First-principles data

HISS gives the F_O defect in a-In-Zn-O (In/Zn = 1/1) (O site with Zn–O = 1.93 Å and In–O = 2.11, 2.13, 2.62 Å before defect formation) (remark: a learned potential made the glass; not checked against measurements; one site in one model) an O vacancy filling energy relative to ½F$_2$ (q = 0 empty, q = +1 filled, E$_F$ at the CBM, negative if exothermic) of -4.50 eV and an O vacancy filling energy relative to ½F$_2$ (q = +2 empty, q = +1 filled, E$_F$ at the CBM, negative if exothermic) of -5.12 eV.

HSE06 (relaxed in HSE06) predicts that the N_O defect in a-In-Ga-O (In/Ga = 2/1) (average over sites) (remark: a learned potential made the glass; not checked against measurements, and a related check on crystals missed; the sites that gave a value needn't be typical) has an O vacancy filling energy relative to ½N$_2$ (q = 0 empty, q = -1 filled, E$_F$ at the CBM, negative if exothermic) of 0.54 eV and an O vacancy filling energy relative to ½N$_2$ (q = +2 empty, q = -1 filled, E$_F$ at the CBM, negative if exothermic) of 0.99 eV.